{"compound": "LaNi9In2", "space_group": "P4/mbm", "system": "(100) surface, 12.3 Å film", "method": "hybrid DFT (HSE06)", "remark": "doubtful: it includes the strain energy of another functional's geometry", "specific surface energy [J/m²]": 1.30}
{"compound": "monoclinic BiIn2GaS6", "space_group": "P21/m, monoclinic", "system": "(0 1 0) slab, 7.6 Å film", "method": "DFT (r2SCAN)", "average nearest-neighbor distance [Å]": 2.393, "film thickness measured between the outermost atomic centers [Å]": 7.317, "min. internuclear distance [Å]": 2.185}
{"compound": "Ca3PClIBr", "space_group": "Pmmm", "method": "DFT (r2SCAN)", "harmonic average of the effective mass of holes over crystal directions [mₑ]": 0.421, "polycrystalline shear modulus in the Voigt-Reuss-Hill approximation [GPa]": 25.53, "VRH-averaged elastic modulus E [GPa]": 62.76, "Poisson's ratio (Voigt–Reuss–Hill average)": 0.229, "longitudinal sound velocity v_l (polycrystalline) [km/s]": 4.817, "aggregate shear-wave velocity V_S [km/s]": 2.855}
{"compound": "trigonal In2Ga2SSe3", "space_group": "P3m1, trigonal", "method": "rVV10", "C33 [GPa]": 40.39, "C44 [GPa]": 8.02, "Poisson's ratio (Voigt–Reuss–Hill average)": 0.282}
{"compound": "tetragonal Sc5SiTe4", "space_group": "I4/m, tetragonal", "system": "(1 0 0) slab, 13.6 Å film", "method": "DFT (PBEsol)", "work function Φ [eV]": 3.33}
{"compound": "tetragonal In4P2AsSb", "space_group": "I-42m, tetragonal", "system": "S replacing As (S_As), 1 in 4", "method": "DFT (r2SCAN)", "cell parameter a [Å]": 6.128, "cell length c [Å]": 12.24, "average distance from the dopant site to its 4 nearest neighbors [Å]": 2.664, "relative change in volume per atom [%]": 0.456}
{"compound": "hexagonal InGaO3", "space_group": "P63/mmc", "system": "Rh substituting for In, 1 in 6", "method": "hybrid DFT (HSE06)", "calculated largest gap near E_F [eV]": 2.448, "calculated energy separation between the highest filled and lowest empty states [eV]": 2.448, "measured": "undoped InGaO3 (β-Ga2O3 type, C2/m): band gap 3.3 eV (approximate)"}
{"compound": "Sc3IrRh2Sn3", "space_group": "P-62m", "system": "(10-10) surface, 6.4 Å film", "method": "DFT-LDA", "work function Φ [eV]": 3.70}
{"compound": "NaCrF6", "space_group": "Fm-3m", "method": "r2SCAN+rVV10", "enthalpy of formation [eV atom⁻¹]": -2.61}
{"compound": "orthorhombic MoPt2Si2Ge", "space_group": "Pmc21, orthorhombic", "method": "DFT (r2SCAN)", "density of states within about 0.4 eV of the Fermi energy [states/eV per atom]": 0.220}
{"compound": "tetragonal La4RhPd", "space_group": "P4/mcc, tetragonal", "system": "(1 0 1) slab, 4.7 Å film", "method": "WC", "remark": "doubtful: it includes the strain energy of another functional's geometry", "specific surface energy [J/m²]": 0.97}
{"compound": "trigonal TiMoAlN", "space_group": "P-3m1, trigonal", "system": "neutral Al antisite on the Ti site (Al_Ti), 32-atom cell", "method": "DFT (r2SCAN)", "density of states within about 0.4 eV of the Fermi energy [states/eV per atom]": 0.586}
{"compound": "monoclinic Ta2PdSe6", "space_group": "C2/m, monoclinic", "system": "Nb replacing Ta (Nb_Ta), 1 in 6", "method": "vdW-DF2", "remark": "doubtful: it includes the strain energy of another functional's geometry", "energy of substitution [eV]": -0.16}
{"compound": "monoclinic SnPbGe10S2Se10", "space_group": "Cm, monoclinic", "method": "hybrid DFT (HSE06)", "calculated band-gap energy [eV]": 0.48}
{"compound": "rhombohedral Sc4C2Bi", "space_group": "R-3m, rhombohedral", "system": "W replacing Sc (W_Sc) (site 2 of 2), 25% W", "method": "DFT (r2SCAN)", "density of states within about 0.4 eV of the Fermi energy [states/eV per atom]": 0.554}
{"compound": "monoclinic W3MoSe7Te", "space_group": "Pm, monoclinic", "system": "Cl replacing Se (Cl_Se) (site 5 of 7), 1 in 28", "method": "r2SCAN+D3(BJ)", "calculated largest gap near E_F [eV]": 0.996, "calculated energy separation between the highest filled and lowest empty states [eV]": 0.000}
{"compound": "orthorhombic MgAuCuO4", "space_group": "Imma, orthorhombic", "system": "Na replacing Mg (Na_Mg), 1 in 4", "method": "hybrid DFT (HSE06)", "remark": "doubtful: it includes the strain energy of another functional's geometry", "energy of substitution [eV]": 4.16}
{"compound": "Pd2SnP", "space_group": "Pnma", "method": "DFT (r2SCAN)", "density of states within about 0.4 eV of the Fermi energy [states/eV per atom]": 0.284}
{"compound": "tetragonal phosphonium bromide", "space_group": "P4/nmm, tetragonal", "system": "2D sheet, 3 layers", "method": "rVV10", "remark": "doubtful", "harmonic average of the effective mass of holes over crystal directions [mₑ]": 2.942}
{"compound": "hexagonal BaNi2Al9", "space_group": "P6/mmm, hexagonal", "system": "Fe replacing Al (Fe_Al) (2-fold site), 1 in 18", "method": "DFT (r2SCAN)", "cell parameter a [Å]": 7.888, "cell length c [Å]": 3.939, "average distance from the dopant site to its 2 nearest neighbors [Å]": 2.342, "relative change in volume per atom [%]": -0.808}
{"compound": "trigonal Li2BaCaP2", "space_group": "P-3m1, trigonal", "system": "(11-20) slab, 11.0 Å film", "method": "DFT (PBEsol)", "calculated band-gap energy [eV]": 0.99}
{"compound": "zinc-blende ZnS", "system": "Ag replacing Zn (Ag_Zn), 1 in 27", "method": "MACE-MPA-0 (machine-learned potential)", "energy of substitution [eV]": 1.97}
{"compound": "monoclinic V10Mo", "space_group": "C2/m, monoclinic", "system": "(0 0 1) slab, 16.8 Å film", "method": "hybrid DFT (HSE06)", "density of states within about 0.2 eV of the Fermi energy [states/eV per atom]": 1.016}
{"compound": "monoclinic Li2TaO3", "space_group": "C2/m, monoclinic", "method": "hybrid DFT (HSE06)", "min. internuclear distance [Å]": 1.970}